First-principles data

We ran r2SCAN+rVV10 on RbAgLaBr5 in C2/c and found that its formation enthalpy is -1.69 eV per atom.
When K2Cd(TeO3)2 in R-3m is calculated with r2SCAN + spin-orbit coupling, the SOC-induced valence-band spin splitting is 0.00 meV, the valence-band spin-splitting strength α_v is 0.00 eV Å, the conduction band spin-splitting energy is 0.00 meV and the conduction-band spin-splitting coefficient α is 0.00 eV Å.
When Sc2Pt4GaSn in Amm2 is calculated with r²SCAN, the PDOS(E_F) of scandium 3d orbitals per eV per atom of Sc is 0.40, the PDOS(E_F) of platinum 5d orbitals per eV per atom of Pt is 0.17, the PDOS(E_F) of gallium 4s orbitals per eV per atom of Ga is 0.038, the PDOS(E_F) of gallium 4p orbitals per eV per atom of Ga is 0.43, the PDOS(E_F) of tin 5s orbitals per eV per atom of Sn is 0.033 and the PDOS(E_F) of tin 5p orbitals per eV per atom of Sn is 0.28.
We ran r2SCAN+rVV10 on C14H24N6Rb2 in P-1 and found that its in-plane electron effective mass is 30 m₀, its density of states effective mass for electrons is 13 m₀, its conduction-band effective DOS at room temperature is 1.2e+21 cm^-3, its energy separation to the next conduction band is 0.40 eV, its hole effective mass m_p* is 2.4 m₀ and its hole eff. mass (in-plane) is 5.7 m₀.
When Y5BiSe5 in C2/m is calculated with r2SCAN+rVV10, the stiffness coefficient c46 is -1.3 GPa.
When YPdAg in Cmcm is calculated with r²SCAN, the wavelength of the reflectance dip is 460 nm and the R at the reflectance dip is 33 %.
We ran r²SCAN on YScIr in P-62m and found that its ω_p is 2.63 eV, its RMS Fermi velocity is 2.09 ×10⁵ m/s, its ρλ is 16.2 ×10⁻¹⁶ Ω m², its smallest principal plasma frequency is 2.52 eV, its largest principal plasma frequency is 2.85 eV and its ρλ product along the best axis is 14.3 ×10⁻¹⁶ Ω m².
When Nb3Fe7CoAl in P3m1 is calculated with r2SCAN + spin-orbit coupling, the MAE per unit volume is -0.46 MJ/m³, the magnetic anisotropy ΔE is -0.058 meV per magnetic atom and the spin contribution to the magnetization is 1.20 T.
We ran r²SCAN on La11Rh4In9 in Cmmm and found that its atomic volume is 27.8 Å³/atom.
We ran HSE06 on Rb2PaNp2Se6 in C2/m and found that its calculated E_g is 1.81 eV.
When Cm2O2S in P-3m1 is calculated with r²SCAN, the mean Bader volume per curium atom is 17.9 Å3, the mean Bader atomic volume of oxygen is 13.7 Å3 and the mean Bader atomic volume of sulfur is 26.2 Å3.
When KGaCl4 in Pnna is calculated with r2SCAN+rVV10 shifted to the HSE06 gap, the n_a(589 nm) is 1.68, the refractive index for 589 nm light polarised parallel to the b-axis is 1.67 and the index of refraction along c at a wavelength of 589 nm is 1.67.
We ran r²SCAN on Fr2KPbF6 in Fm-3m and found that its effective mass of electrons is 5.80 m₀.
We ran r2SCAN+U on K4Cu4OCl10 in C2/c and found that its formation enthalpy is -1.41 eV per atom.
We ran r²SCAN on Na2Sr2Tl in I4/mmm and found that its mean Bader charge on sodium atoms is 0.17 e, its mean Bader charge on strontium atoms is 1.06 e and its mean Bader charge on thallium atoms is -2.46 e.
When moganite (SiO2) is calculated with r²SCAN, the rigidity modulus is 29.3 GPa, the Young's modulus E is 63.9 GPa, the Poisson's ratio σ is 0.09, the calculated density is 2.63 g/cm3, the modulus of hydrostatic compression is 25.1 GPa and the universal elastic anisotropy index is 1.2. As measured, SiO2 (amorphous) has a Poisson's ratio of 0.17. As measured, SiO2 (amorphous, fused silica) has a shear modulus of 31.2 GPa (listed as c44 of the isotropic solid) and a bulk modulus of 36.6 GPa. As measured, SiO2 (amorphous, silica glass) has a Young's modulus of 69 GPa (fibre). As measured, SiO2 (α tridymite, C2/c) has a density of 2270 kg/m³, or 2.27 g/cm³.